1. Pt2 S1 Se1 Te2 in P3m1, trigonal: r2SCAN+D3(BJ) volume 22 Å³ per atom
2. Al1 La1 O3 in Imma, orthorhombic, neutral La monovacancy (V(La)), 40-atom supercell, referenced to the pure elements: MACE-MPA-0 (machine-learned potential) defect formation energy 11.4 eV
3. As1 Br1 Mo1 in R3m, rhombohedral, nanosheet, thickness 1 layer: PBE+D3(BJ) (remark: doubtful) electron affinity 5.2 eV
4. PbCdSSe in R3m, neutral Se vacancy, 28-atom cell, from the pure elements: optB88-vdW (remark: doubtful: it includes the strain energy of another functional's geometry) defect formation energy 2.2 eV
5. C2 Mo1 Ta1 (100) in Imm2, orthorhombic, 8.8 Å slab: vdW-DF2 density of states within about 0.2 eV of the Fermi level 0.554 states/eV per atom
6. Au2 Cu3 (001) in C2/m, monoclinic, 5.6 Å slab: GGA-PBEsol work function 4.7 eV
7. BiCuSeO in P4/nmm, (100) surface, 7.9 Å film: GGA-PBE electron affinity 3.8 eV
8. Fe1 Li1 P1 (100) in P4/nmm, tetragonal, 7.4 Å slab: GGA-PBE (remark: doubtful) surface energy 1.6 J/m²